{"formula": "boron nitride", "sg": "F-43m, #216", "case": "N-site F (FN)", "xc": "r2SCAN with HSE06 band edges", "remark": "such peaks were too low in GaN", "peak emission energy Eem for hole capture at charge +1 (if radiative) [eV]": 3.65}
{"formula": "hafnium(IV) oxide", "sg": "Pca2_1, #29", "case": "O-site P (PO), on the 4a site with 3 Hf + 1 O neighbours at a mean 2.21 Å", "xc": "r2SCAN with HSE06 band edges", "remark": "a charge may not be stable; such peaks were too low in GaN; this method missed its lab check on levels", "peak emission energy Eem for hole capture at charge -1 (if radiative) [eV]": 2.34}